DFT results

When copper iron disulfide (I4̄2d, #122) is calculated with HSE06, the electronic dielectric constant is 10.2, the refraction index is 3.19, the birefringence δ is 0.009, the reflectance R (hν < Eg) is 0.273 and the high-frequency polarizability α∞ is 12.9 Å³ per formula unit.
We ran r2SCAN on MgSe2 (Pnnm) (at 300 K) and found that its cubic anharmonicity of the forces at classical thermal amplitudes as a percentage of the harmonic term is 21, its percent 4-phonon contribution to τ⁻¹ of heat-carrying phonons is 12 and its percentage contribution of tunneling to thermal conductivity is 1.
When electron transport in orthorhombic germanium(II) sulfide is calculated with HSE06 + SOC, the Seebeck coefficient α for a doping density of 1e+18/cm³ at 300 K is -574 μV K⁻¹, the Seebeck coefficient α for a doping density of 1e+19/cm³ at 300 K is -377 μV K⁻¹, the Seebeck coefficient α for a doping density of 1e+20/cm³ at 300 K is -193 μV K⁻¹ and the Seebeck coefficient α for a doping density of 1e+21/cm³ at 300 K is -49 μV K⁻¹.
We ran r2SCAN + SOC on hole carriers in stannic sulfite (P2₁/c, #14) and found that its Seebeck coefficient α for a doping density of 1e+18/cm³ at 300 K is 614 μV K⁻¹, its Seebeck coefficient α for a doping density of 1e+19/cm³ at 300 K is 417 μV K⁻¹, its Seebeck coefficient α for a doping density of 1e+20/cm³ at 300 K is 225 μV K⁻¹ and its Seebeck coefficient α for a doping density of 1e+21/cm³ at 300 K is 70 μV K⁻¹.
When holes in SrSeO3 (P21/m) is calculated with r2SCAN + SOC, the peak relaxation-time-normalized power factor at 300 K is 13 ×10¹⁰ W/(m K² s), the peak relaxation-time-normalized power factor at 600 K is 25 ×10¹⁰ W/(m K² s) and the peak relaxation-time-normalized power factor at 900 K is 32 ×10¹⁰ W/(m K² s).
When RbPrSe₂ (rubidium praseodymium selenide) (R3̄m, #166) is calculated with r2SCAN+rVV10, the one-dimensional r.m.s. amplitude of vibration of rubidium atoms at 0 K is 0.052 Å, the one-dimensional r.m.s. amplitude of vibration of praseodymium atoms at 0 K is 0.037 Å and the one-dimensional r.m.s. amplitude of vibration of selenium atoms at 0 K is 0.044 Å.
When Bi₂GeO₅ (Pnma, #62) is calculated with r2SCAN (remark: without LO-TO splitting), the highest phonon wavenumber at q = 0 (without LO–TO splitting) is 796 cm-1.
When electron transport in CuPt₂S₄ (copper platinum sulfide) (P2/m, #10) is calculated with r2SCAN + SOC (remark: The undoped crystal's own electrons and holes change the coefficient by 10 μV/K or more up to 10¹⁹ per cm³ at 600 K and up to 10²⁰ at 900 K, and the second set's often at heavier doping and lower temperature too. Those values hang on the gap, and on giving electrons and holes the same relaxation time. r2SCAN usually makes a gap too narrow. HSE06 gives these bands a gap of 0.98 eV), the maximum power factor divided by relaxation time at 300 K with a Seebeck coefficient magnitude of at least 100 μV/K is 14 ×10¹⁰ W/(m K² s).
When C36 NbZn₂ (P6₃/mmc, #194) is calculated with r2SCAN, the Drude plasma frequency is 2.5 eV, the Fermi velocity vF (rms) is 0.36 ×10⁶ m/s, the logarithmic average phonon frequency ω_log is 20 meV, the λ-weighted rms phonon frequency √⟨ω²⟩ is 21 meV, the Eliashberg function moment 2∫ω α²F(ω) dω is 89 meV² and the phonon energy at 50% of the integrated e-ph coupling strength λ is 21 meV.
We ran HSE06 + SOC on electron transport in CaZnSbF (P4/nmm, #129) and found that its peak relaxation-time-normalized power factor at 300 K is 4.9 ×10¹⁰ W/(m K² s), its peak relaxation-time-normalized power factor at 600 K is 12 ×10¹⁰ W/(m K² s) and its peak relaxation-time-normalized power factor at 900 K is 33 ×10¹⁰ W/(m K² s).
When NiS₂O₆F₂ (P3̄, #147) is calculated with r2SCAN+U+rVV10, the one-dimensional r.m.s. amplitude of vibration of nickel atoms at 298 K is 0.100 Å, the one-dimensional r.m.s. amplitude of vibration of sulfur atoms at 298 K is 0.099 Å, the one-dimensional r.m.s. amplitude of vibration of oxygen atoms at 298 K is 0.122 Å and the one-dimensional r.m.s. amplitude of vibration of fluorine atoms at 298 K is 0.139 Å.
We ran r2SCAN+rVV10 on Y3BiS6 (R-3) and found that its yttrium phonon band centre is 142 cm-1, its bismuth phonon band centre is 87 cm-1 and its sulfur phonon band centre is 221 cm-1.